First-principles data

Y₃CuGeS₇ (P6₃, No. 173), at 600 K / r²SCAN / frequency at 50% cumulative lattice thermal conductivity for 100 nm grains: 45 cm-1 / frequency at 90% cumulative lattice thermal conductivity for 100 nm grains: 103 cm-1
VP₂O₇ (Fdd2, No. 43), at 300 K / r2SCAN+U / frequency at 50% cumulative lattice thermal conductivity for 100 nm grains: 95 cm-1 / frequency at 90% cumulative lattice thermal conductivity for 100 nm grains: 503 cm-1
Hg₂WO₄ (mercury(I) tungstate) (C2/c, No. 15), at 600 K / r2SCAN+rVV10 / frequency at 50% cumulative lattice thermal conductivity for 100 nm grains: 37 cm-1 / frequency at 90% cumulative lattice thermal conductivity for 100 nm grains: 598 cm-1
C₆H₄Cl₂N₂NiO (P2/c, No. 13), at 300 K / r2SCAN+rVV10 / frequency at 50% cumulative lattice thermal conductivity for 100 nm grains: 69 cm-1 / frequency at 90% cumulative lattice thermal conductivity for 100 nm grains: 182 cm-1